Ni$_{2}$LiNaO$_{4}$ [C2/m] was studied in r2SCAN+U, where its formation enthalpy equals -1.43 eV per atom.
Within r2SCAN, Pt$_{3}$Mg$_{6}$Ca [P$\bar{6}$m2] is found to have a formation enthalpy of -0.55 eV per atom.
Within r2SCAN+rVV10, MnLi$_{2}$Te$_{2}$ [P$\bar{3}$m1] is found to have a formation enthalpy of -0.86 eV per atom.
Within r2SCAN+rVV10, Cs2SnI2Cl4 [I4/mmm] is found to have a formation enthalpy of -1.60 eV per atom.
TiVCo4Ge2 [P4/mmm] was studied in r2SCAN, where its formation enthalpy equals -0.38 eV per atom.
La2FeO2S2 [Ibam] was studied in r2SCAN, where its formation enthalpy equals -2.62 eV per atom.
Within r2SCAN, molybdenum mononitride (MoN) [Pnma] is found to have a formation enthalpy of -0.52 eV per atom. In experiments on MoN (phase not stated), the formation enthalpy is -0.363 eV/atom.
Within r2SCAN, BaFe2S3 [Amm2] is found to have a formation enthalpy of -1.24 eV per atom.
Within r2SCAN+rVV10, NaSnC4 [P-3m1] is found to have a formation enthalpy of -0.03 eV per atom.
Within r2SCAN, PdNa$_{2}$Cl$_{5}$ [P$\bar{1}$] (treated as non-magnetic) is found to have a formation enthalpy of -1.35 eV per atom.
Within rev-vdW-DF2, cesium selenide (Cs$_{2}$Se) [Fm$\bar{3}$m] is found to have a formation enthalpy of -1.13 eV per atom.
Within r2SCAN, K2Li3FeO4 [P21/c] is found to have a formation enthalpy of -1.84 eV per atom.
La$_{2}$GeI$_{2}$ [Pmmn] was studied in r2SCAN+rVV10, where its formation enthalpy equals -1.43 eV per atom.
CaPoF$_{6}$ [Fm$\bar{3}$m] was studied in HSE06, where its formation enthalpy equals -2.92 eV per atom.
Within r2SCAN+rVV10, Ta$_{2}$SrF$_{12}$ [P2/m] is found to have a formation enthalpy of -3.67 eV per atom.
MgFe(SO4)2 [C2/m] was studied in r2SCAN+U, where its formation enthalpy equals -1.93 eV per atom.
Within r2SCAN, La2Ag2O5 [Pbam] is found to have a formation enthalpy of -2.03 eV per atom.
Within r2SCAN+U, WScBa$_{2}$O$_{6}$ [I4/mmm] is found to have a formation enthalpy of -3.18 eV per atom.
Within r2SCAN, Cu$_{2}$PaLiP$_{2}$ [P$\bar{3}$m1] is found to have a formation enthalpy of -0.72 eV per atom.
Within PBE, MnCs$_{3}$Cl$_{5}$ [I4/mcm] is found to have a formation enthalpy of -1.77 eV per atom.
tin(II) bromide (SnBr$_{2}$) [Fm$\bar{3}$m] was studied in vdW-DF-cx, where its formation enthalpy equals -0.70 eV per atom. When SnBr2 (Pnma) is measured, the formation enthalpy is -63.6 kcal/mol (single crystal, 298 K).
Within PBEsol, Mg3Hf2Ta2S8 [Cm] is found to have a formation enthalpy of -1.38 eV per atom.
potassium permanganate [I-42m] was studied in PBE, where its formation enthalpy equals -1.55 eV per atom. When KMnO4 (Pnma) is measured, the formation enthalpy is -813.4 kJ/mol (298 K).
Ac$_{2}$CuO$_{4}$ [I4/mmm] was studied in r2SCAN, where its formation enthalpy equals -2.79 eV per atom.